Calculations on an extra W atom in amorphous WSi2 (relaxed from the largest voids, mean over sites) with PBEsol on r2SCAN geometries (remark: not checked against measurements; a learned potential made the glass; the glass settled further at some sites) yield an incorporation energy with respect to bulk W of 0.04 eV. With DD-r2SCAN + one-dimensional multiphonon theory with HSE06 coupling, we obtain for a phosphorus-on-silicon substitution in β-Si3N4 (net spin 1 μB at charge -2 and 0 μB at charge -3) (remark: it has rearranged away from the named sites; one charge is never the lowest (negative U); the repulsion is overstated; such values missed their lab check badly, and real capture can be far faster) a direct non-radiative multiphonon capture cross-section for electrons at 300 K, defect initially in charge state -2 of 2.1e-20 cm². With HSE06, we obtain for a near-interface dangling-bond defect on a Si atom bonded to three C atoms, in SiO2 on the polar (0001)/(000-1) surfaces of 4H-SiC (0.8 Å into the 4H-SiC from interface 1, the Si face, (0001), of 4H-SiC against SiO2) (remark: one site in one model; this method failed its lab check) an effective Hubbard correlation energy U of the defect at charge 0 of 1.33 eV. Calculations on the reaction [C8H10O2Si]H* + RuO4 → [C8H10O2Si]ORuO2(OH)* at a full inhibitor layer of trimethoxy(phenyl)silane (bound by SiPh(OMe)3 + H* → SiC8H11O2* + CH4O; 2.1 per nm²) on amorphous SiO2 with 4.1 OH per nm² (1.45 nm² cell) with r2SCAN+rVV10 (remark: one patch of a glass that a learned potential made; the slab has a lower form) yield a Bader charge on the reacting C atom in the transition state of 0.55 e and a Bader charge on the reacting H atom in the transition state of 0.38 e. Calculations on Pt in place of one Si atom in the top plane of the Si-terminated hexagonal MoSi2(10-11) surface with RPBE on rescaled rev-vdW-DF2 geometries (remark: the same calculation in rev-vdW-DF2 missed its lab check on pure metals) yield an energy to replace one silicon atom with platinum using the elemental solids as reservoirs of 0.38 eV and a segregation energy relative to the equivalent site 4.5 Å below the surface (negative if this site is favored) of -0.88 eV. Calculations on a 3-atom Ta cluster on Si(100)-(2×1):H with one H on each dimer atom (lowest form found, including any reaction with the surface) with rev-vdW-DF2 (remark: the same calculation in r2SCAN+rVV10 missed its lab check; it reacts with the surface, and a lower structure may well be missing) yield an Eb/n relative to isolated adatoms (positive = attractive) of 1.42 eV, an E_f/atom, referenced to the bulk metal of 1.82 eV and a cohesive energy per atom of the adsorbed cluster, including its bonding to the surface, vs. free atoms (positive = bound) of 6.44 eV. With rev-vdW-DF2//r2SCAN+rVV10, we obtain for the reaction 1/2 Cl2(g) → Cl(surface) on bare W(110) following chlorine adsorption, 14.2 × 10¹⁴ cm⁻² Cl added (0.85 nm² cell) (remark: r2SCAN+rVV10 missed its lab check; a rebuilt layer, which a real surface needn't reach) a mean ΔE_rxn from zero up to this coverage of -1.97 eV and an avg. reaction energy, initial coverage 10.6 nm⁻², final coverage as stated of -0.61 eV. With LDA, we obtain for HfO2:Ce (6.25 cat%) in the monoclinic P21/c phase (clamped to the polar phase's (001) plane at -1% biaxial strain, in its own lowest orientation, one quasi-random Hf30Ce2O64 cell) (remark: not checked against measurements) an energy difference from the polar Pca2_1 film, E − E_film(Pca2_1) of -23.2 meV per formula unit. Calculations on a silver-on-aluminum substitution in wurtzite AlN (P63mc) (charge -2, no free-carrier scattering, 1e20 defects/cm³) with r2SCAN + T-matrix and Boltzmann transport (remark: this method missed its lab check on dopants that give free carriers) yield an avg. phonon-defect scattering rate (ΔM only, f = 2 THz) of 1.4 ns⁻¹, an avg. phonon-defect scattering rate (ΔM only, f = 3 THz) of 11 ns⁻¹, an avg. phonon-defect scattering rate (ΔM only, f = 4 THz) of 90 ns⁻¹, an avg. phonon-defect scattering rate (ΔM only, f = 6 THz) of 170 ns⁻¹, an avg. phonon-defect scattering rate (ΔM only, f = 8 THz) of 59 ns⁻¹ and an avg. phonon-defect scattering rate (ΔM only, f = 12 THz) of 67 ns⁻¹. With transition-state theory on rev-vdW-DF2 on r2SCAN+rVV10 geometries, we obtain for one H2 molecule in hydrogenated amorphous silicon carbide (SiC:H) with 42% H (modelled as Si40C44H60) (remark: not checked against measurements; the glass is a bond-switching model; uncertain by an order of magnitude or more; a real film may be far more permeable) a dilute-gas permeability at 25 °C (log10 of the value in mol/(m s Pa), median of 5 cells) of -28.4, a dilute-gas permeability at 200 °C (log10 of the value in mol/(m s Pa), median of 5 cells) of -22.7 and a dilute-gas permeability at 400 °C (log10 of the value in mol/(m s Pa), median of 5 cells) of -19.8. With r2SCAN-D4//ωB97X-D3(BJ), we obtain for the oxo-transfer reaction RhCl3 + N2O → RhOCl3 + N2 in the gas phase (remark: the same calculation in ωB97M-V missed its lab check on activation energies; a ground state's spin is unsure) a ΔH‡ (298 K, singlet path, vs. separated reactants) of 59.3 kJ/mol. With rev-vdW-DF2, we obtain for the reaction Al(CH3O)I* → Al(CH3O)* + I* on Al-terminated Al3Ta(110) (remark: this method puts whole depositions too far uphill) a reaction energy for separately adsorbed reactants and products of 0.62 eV.